Computed values

We ran PBEsol on HSE06 bands + spin-orbit coupling on ordered Cd₀.₂₅Zn₀.₇₅O in Amm2 and found that its electron mobility (directional average, 300 K) is 329.4 cm²/Vs. When Al₂CaC₂ in P-3m1 ((0001) plane strained biaxially by -3.6%) is calculated with PBEsol on HSE06 bands + spin-orbit coupling, the electron mobility (directional average, 300 K) is 173.4 cm²/Vs, the electron mobility μn (avg. in strained plane, T = 300 K) is 231.4 cm²/Vs, the μe at room temperature (⊥ strained plane) is 57.21 cm²/Vs, the directionally averaged hole mobility at room temperature is 80.24 cm²/Vs, the mean in-plane hole mobility at room temperature (plane of strain) is 96.08 cm²/Vs and the mobility of holes along the normal to the strained plane at room temperature is 48.56 cm²/Vs. When ordered ZnS₀.₅Se₀.₅ in R3m ((0001) plane strained biaxially by +2%) is calculated with PBEsol on HSE06 bands + spin-orbit coupling, the electron mobility (directional average, 300 K) is 467.8 cm²/Vs, the electron mobility μn (avg. in strained plane, T = 300 K) is 473.7 cm²/Vs, the μe at room temperature (⊥ strained plane) is 455.9 cm²/Vs, the directionally averaged hole mobility at room temperature is 55.31 cm²/Vs, the mean in-plane hole mobility at room temperature (plane of strain) is 68.77 cm²/Vs and the mobility of holes along the normal to the strained plane at room temperature is 28.38 cm²/Vs. In the lab, ZnTe (F-43m) shows a hole mobility of 0.01 m²/(V s) (300 K, p-type). In the lab, unstrained ZnTe (F-43m) shows an electron mobility of 330 cm²/(V s) (300 K, highest reported). When ZnTe (uniaxial strain ε = -2.4% along [110]) is calculated with PBEsol on HSE06 bands + spin-orbit coupling, the electron mobility (directional average, 300 K) is 1267 cm²/Vs, the μn (∥ stress, 300 K) is 1226 cm²/Vs, the μn (⊥ stress, avg., 300 K) is 1288 cm²/Vs, the directionally averaged hole mobility at room temperature is 235.4 cm²/Vs, the longitudinal hole mobility μh (along the stress, T = 300 K) is 400.1 cm²/Vs and the average hole mobility perpendicular to the stress at room temperature is 153.0 cm²/Vs.